DFT results

AlVO2(BO3) in P-1; r2SCAN+U; average volume per atom: 8.7 Å³ per atom
NbGe5 in P-1, triclinic; r²SCAN; ΔHf: -0.06 eV atom⁻¹
Na3TbHfO5 in C2/m; r²SCAN; calculated density: 6.22 g cm⁻³; decomposition energy ΔEd (compound minus competing phases): 27 meV atom⁻¹
LiBiSe2 in Fd-3m, cubic, (2 1 0) surface; r2SCAN+rVV10; specific surface energy: 0.54 J m⁻²
Ni2IrO5 in P-1, triclinic; r2SCAN+U; net spin moment: 0.29 μ_B/atom
LuNiO2 in P63/mcm; r2SCAN+U; shear modulus G: 46 GPa; modulus of elasticity in tension: 125 GPa
Ba2Sb2Te3 in R-3m, rhombohedral, (01-18) surface; r2SCAN+rVV10; specific surface energy: 0.41 J m⁻²
Be12Sb4O21 in P31m, trigonal; r²SCAN; ΔHf: -2.43 eV atom⁻¹
NiAu2As2 in P-3m1, trigonal; r2SCAN+rVV10; calculated density: 12.16 g cm⁻³; decomposition energy ΔEd (compound minus competing phases): 273 meV atom⁻¹; cohesive energy: 3.64 eV atom⁻¹; density of states at the Fermi energy: 0.42 per eV per atom
KSbF6 in Fm-3m; r²SCAN; average volume per atom: 23.2 Å³ per atom
Y2WN4 in Pc; r²SCAN; calculated density: 7.40 g cm⁻³; decomposition energy ΔEd (compound minus competing phases): 63 meV atom⁻¹; cohesive energy: 6.42 eV atom⁻¹
Au6AlSi in Pmn2_1, orthorhombic; r²SCAN; ΔHf: -0.09 eV atom⁻¹
Ta4Ge in P2_1/c, monoclinic; r²SCAN; calculated density: 14.98 g cm⁻³; decomposition energy ΔEd (compound minus competing phases): 121 meV atom⁻¹; cohesive energy: 7.28 eV atom⁻¹; density of states at the Fermi energy: 0.60 per eV per atom
Mn3C in P6_322, hexagonal; r²SCAN; ΔHf: -0.02 eV atom⁻¹; vs experiment: Mn3C (Pnma): formation enthalpy -15.1 kJ/mol (298 K)
NbCoB in Pmmn, orthorhombic; r²SCAN; calculated density: 8.21 g cm⁻³; decomposition energy ΔEd (compound minus competing phases): 19 meV atom⁻¹; cohesive energy: 6.33 eV atom⁻¹; density of states at the Fermi energy: 0.31 per eV per atom
BaYNiO4 in Pnma; HSE; average volume per atom: 13.1 Å³ per atom